DFT results

Task: estimate the HSE06 result for Pd2Ni2SnGe (P-1).
Answer: ΔE_f -0.48 eV atom⁻¹

Q: What does r2SCAN give for a neutral Te-on-Cr antisite (TeCr) in SnCr2Te4 (I41/amd) (periodic cell with 28 atoms)?
A: The total spin magnetic moment of the cell is 22 μB and the max. atomic spin moment m_s is 3.525 μB.

Q: What does r2SCAN give for Li2PtAl(110) surface (F-43m) (film 12.7 angstroms in thickness)?
A: The computed energy gap is 0.00 eV.

Task: estimate the HSE06 result for Na2Fe2OSe2(100) surface (I4/mmm) (film 6.0 angstroms in thickness).
Answer: work function 3.62 eV

Task: estimate the r2SCAN-L result for the (110) surface of TaO (Pm-3m) (9.9 Å film).
Answer: work function 3.56 eV

Q: What does PBEsol give for a neutral Te-site vacancy (VTe) (site 3 of 4) in CuGa5Te8 (C2) (42-atom supercell, elemental reference states)?
A: The formation energy E_f is 1.71 eV.

Q: What does r2SCAN give for Co6Ga4Sn3Ge (C2)?
A: The ΔE_f is -0.02 eV atom⁻¹.

Task: estimate the MS-PBEl result for a neutral Hf-site vacancy (VHf) in Mg2HfSnO6 (R3) (periodic cell with 40 atoms).
Answer: total spin magnetic moment of the cell 4 μB and max. atomic spin moment m_s 0.634 μB

Task: estimate the r2SCAN result for BeCdHgS3 (P3m1).
Answer: volume per atom 21.8 Å³ per atom

Task: estimate the r2SCAN+rVV10 result for the (110) surface of ZnO (I4cm) (4.5 Å film).
Answer: VBM depth below vacuum 5.85 eV
As measured, ZnO (P63mc) has an ionisation energy of 7.7 eV (hole-blocking layer, quoted as HOMO level).

Q: What does MACE-MPA-0 (machine-learned potential) give for K8Au4P2BiSb (Imm2)?
A: The isotropic aggregate V_S is 1.187 km s⁻¹ and the elastic-constant Debye temperature T_D is 124.3 K.

Task: estimate the PBEsol result for Ba2CdBi2(100) surface (Cmc21) (film 10.0 angstroms in thickness).
Answer: EA 3.19 eV

Task: estimate the r2SCAN result for Zn4SiGe3As8 (C2).
Answer: ΔE_f -0.20 eV atom⁻¹

Task: estimate the r2SCAN+SOC result for Sc2RuBi(110) surface (P4/mmm) (film 9.2 angstroms in thickness) (remark: doubtful).
Answer: density of states within about 0.2 eV of the Fermi energy 0.710 states/eV per atom

Q: What does HSE06 give for a (101) film of TaCu5 (about 10 Å thick ({301} on the underlying tetragonal axes), with Rh for the outermost Cu)?
A: The density of states within about 0.2 eV of the Fermi energy is 0.453 states/eV per atom.

Q: What does r2SCAN give for Pt7ZnSi2 (I4/mmm)?
A: The ΔE_f is -0.62 eV atom⁻¹.

Q: What does PBEsol give for Mn5Ir (P-62m)?
A: The density of states within about 0.2 eV of the Fermi energy is 1.139 states/eV per atom, the G_H is 171.9 GPa, the E_VRH is 438.7 GPa, the elastic stiffness coefficient c11 is 550.1 GPa, the elastic stiffness coefficient c12 is 247.8 GPa and the elastic stiffness coefficient c13 is 179.3 GPa.

Q: What does r2SCAN give for Al-site Zn (ZnAl) (site 2 of 3) in In2GaAl3As6 (P1) (substituted fraction x = 1/12) (remark: doubtful)?
A: The substitution energy E_sub is 1.19 eV.

Q: What does HSE06 give for a neutral Sr-on-In antisite (SrIn) (site 1 of 5) in SrIrIn6 (Pmma) (periodic cell with 32 atoms)?
A: The density of states within about 0.4 eV of the Fermi energy is 0.271 states/eV per atom.

Task: estimate the r2SCAN result for a neutral Sr-site vacancy (VSr) in a sheet of SrO4Cl2 (periodic cell with 28 atoms).
Answer: distance between the outermost atomic planes 4.611 Å, mean outward displacement of first-shell atoms from the defect site 0.430 Å and largest displacement of a host atom 0.461 Å

Task: estimate the v2-sregTM result for a (110) thin film of YAu2In (roughly 7 angstroms thick).
Answer: work function 3.89 eV

Q: What does r2SCAN give for Ag-site Cd (CdAg) in AgAuS2 (P-1) (substituted fraction x = 1/9)?
A: The lattice parameter a is 3.540 Å, the b is 4.232 Å, the unit cell dimension c is 6.481 Å, the average distance from the dopant site to its 2 nearest neighbors is 2.479 Å and the relative variation of the volume per atom is -1.074 %.

Q: What does PBEsol give for Mg-site Li (LiMg) in MgZnGaAl2 (I4mm) (substituted fraction x = 1/5)?
A: The density of states within about 0.4 eV of the Fermi energy is 0.234 states/eV per atom.

Q: What does HISS give for a neutral Zr vacancy in a sheet of ZrBrCl (36-atom cell) (remark: doubtful)?
A: The EA is 3.94 eV.

Q: What does r2SCAN give for CdCo2F6(10-11) surface (P-31m) (film 13.2 angstroms in thickness)?
A: The EA is 4.14 eV.

Q: What does HSE06 give for Sr4Pd4Au4As4Bi3Sb (I4mm)?
A: The ΔE_f is -0.64 eV atom⁻¹.

Task: estimate the SCAN+rVV10 result for BeCu2Br4(100) surface (I-42m) (film 14.0 angstroms in thickness).
Answer: VBM depth below vacuum 5.80 eV

Task: estimate the LDA result for In-site Zn (ZnIn) in HgInCl (I4/mmm) (substituted fraction x = 1/10) (remark: doubtful: it includes the strain energy of another functional's geometry).
Answer: substitution energy E_sub 0.91 eV

Task: estimate the PBEsol result for Ca2Ti3PbO10 (P-1).
Answer: ΔE_f -2.75 eV atom⁻¹

Q: What does PBEsol+DMFT give for a (0001) film of CoNi2 (about 12 Å thick ({111} on the underlying cubic axes), with Pt for the outermost Ni)?
A: The largest screened d-shell local moment in the paramagnetic phase is 1.113 μB, the max. instantaneous d moment is 1.694 μB and the quasiparticle mass enhancement factor m*/m_b is 2.378.

Task: estimate the r2SCAN result for Zr6IrSe2 (P-62m).
Answer: lattice parameter a 7.561 Å, unit cell dimension c 3.644 Å, density 8.259 g/cm3, mean nearest-neighbour distance 2.788 Å and avg. distance from Se to its 9 NNs 2.897 Å

Q: What does MEAM (force field) give for Nb8Fe(010) surface (Fmmm) (film 19.4 angstroms in thickness)?
A: The surface energy γ is 2.53 J m-2.